non-crystalline In–Ga–Zn oxide with [In]:[Ga]:[Zn] = 10:1:1, In atom (bonded to 5 O; 3.41 Å from the defect) at interstitial H (charge -1; as H on metal; nearest metals In at 1.9 Å, In at 2.2 Å, In at 2.5 Å, In at 3.4 Å and In at 3.6 Å); HSE06 on r²SCAN geometries (remark: such values missed their lab check, which had only other elements; a learned potential made the glass; usually not the lowest form at this charge; includes a lasting rearrangement of the glass); ¹¹⁵In quadrupolar coupling constant C_Q: 263 MHz
melt-quenched amorphous InGaZnO4 (quench rate 270 K/ps), In atom (bonded to 6 O at 2.11 to 2.28 Å), defect-free, quenched sample 8; r²SCAN (remark: such values missed their lab check, which had only other elements; a learned potential made the glass); ¹¹⁵In quadrupolar coupling constant C_Q: -180 MHz; quadrupolar asymmetry parameter η_Q: 0.76
non-crystalline In–Ga–Zn oxide with [In]:[Ga]:[Zn] = 2:2:1, In atom (bonded to 5 O at 2.02 to 2.20 Å), defect-free, quenched sample 6; LAK on r²SCAN geometries (remark: such values missed their lab check, which had only other elements; a learned potential made the glass); ¹¹⁵In quadrupolar coupling constant C_Q: 126 MHz
non-crystalline In–Ga–Zn oxide with [In]:[Ga]:[Zn] = 2:1:2, In atom (bonded to 6 O at 2.09 to 2.40 Å), defect-free, quenched sample 3; LAK on r²SCAN geometries (remark: such values missed their lab check, which had only other elements; a learned potential made the glass; the sign means little, as η is near 1); ¹¹⁵In quadrupolar coupling constant C_Q: 158 MHz
a-InGaO (In:Ga = 3:1), In atom (bonded to 4 O; to 5 O without the defect; 3.57 Å from the defect) at an O vacancy holding one H (charge -1; as H on metal; the missing O was bonded to 3 In and 1 Ga; nearest metals In at 2.0 Å, Ga at 2.1 Å, In at 2.5 Å, In at 3.3 Å and In at 3.6 Å); HSE06 on r²SCAN geometries (remark: such values missed their lab check, which had only other elements; a learned potential made the glass; it may ionize in a larger cell; metals trap two of the electrons, and in HSE06 such forms are almost never as stable as charge +1; includes a lasting rearrangement of the glass); ¹¹⁵In quadrupolar coupling constant C_Q: -298 MHz
a-InZnO (In:Zn = 5:1), In atom (bonded to 5 O; to 6 O without the defect; 2.25 Å from the defect) at an O vacancy (charge +2; the missing O was bonded to 3 In; nearest metals In at 2.0 Å, In at 2.3 Å, In at 2.7 Å, In at 3.2 Å and In at 3.3 Å); LAK on r²SCAN geometries (remark: such values missed their lab check, which had only other elements; a learned potential made the glass); ¹¹⁵In quadrupolar coupling constant C_Q: -139 MHz
a-InGaO (In:Ga = 1:1), In atom (bonded to 5 O; 3.45 Å from the defect) at interstitial H (charge +1; as a hydroxyl; nearest metals In at 2.7 Å, In at 2.7 Å, In at 2.9 Å, Ga at 2.9 Å and In at 3.0 Å); r²SCAN (remark: such values missed their lab check, which had only other elements; a learned potential made the glass); ¹¹⁵In quadrupolar coupling constant C_Q: 221 MHz; quadrupolar asymmetry parameter η_Q: 0.46
non-crystalline In–Ga–Zn oxide with [In]:[Ga]:[Zn] = 3:1:1, In atom (bonded to 5 O; 2.99 Å from the defect) at interstitial H (charge -1; as a hydroxyl; nearest metals Ga at 2.5 Å, In at 2.7 Å, In at 3.0 Å, In at 3.0 Å and In at 3.3 Å); r²SCAN (remark: such values missed their lab check, which had only other elements; a learned potential made the glass; it may ionize in a larger cell; metals trap two of the electrons, and in HSE06 such forms are almost never as stable as charge +1; includes a lasting rearrangement of the glass); ¹¹⁵In quadrupolar coupling constant C_Q: 192 MHz; quadrupolar asymmetry parameter η_Q: 0.39
non-crystalline In–Ga–Zn oxide with [In]:[Ga]:[Zn] = 1:1:4, In atom (bonded to 6 O; 2.57 Å from the defect) at interstitial H (charge +1; as a hydroxyl; nearest metals Zn at 2.3 Å, Zn at 2.5 Å, Zn at 2.5 Å, In at 2.6 Å and Ga at 2.7 Å); HSE06 on r²SCAN geometries (remark: such values missed their lab check, which had only other elements; a learned potential made the glass); ¹¹⁵In quadrupolar coupling constant C_Q: -203 MHz
non-crystalline In2O3, In atom (bonded to 5 O at 2.10 to 2.18 Å), defect-free, quenched sample 3; r²SCAN with semicore states (remark: such values missed their lab check, which had only other elements; a learned potential made the glass); ¹¹⁵In quadrupolar coupling constant C_Q: -140 MHz
non-crystalline In–Ga–Zn oxide with [In]:[Ga]:[Zn] = 1:2:1, In atom (neighbours O at 2.19, 2.19, 2.22, 2.25 and 2.31 Å; H at 1.75 Å; nearest metal Zn at 2.94 Å; 1.75 Å from the defect) at interstitial H (charge -1; as H on metal; nearest metals In at 1.8 Å, Ga at 2.2 Å, Ga at 2.7 Å, Zn at 3.1 Å and In at 3.1 Å); HSE06 on r²SCAN geometries (remark: such values missed their lab check, which had only other elements; a learned potential made the glass; usually not the lowest form at this charge); ¹¹⁵In quadrupolar coupling constant C_Q: -340 MHz; quadrupolar asymmetry parameter η_Q: 0.20
a-InGaO (In:Ga = 2:1), In atom (bonded to 4 O; 3.78 Å from the defect) at interstitial H (charge -1; as H on metal; nearest metals Ga at 1.8 Å, In at 1.8 Å, In at 2.9 Å, Ga at 3.0 Å and Ga at 3.3 Å); HSE06 on r²SCAN geometries (remark: such values missed their lab check, which had only other elements; a learned potential made the glass; usually not the lowest form at this charge); ¹¹⁵In quadrupolar coupling constant C_Q: -349 MHz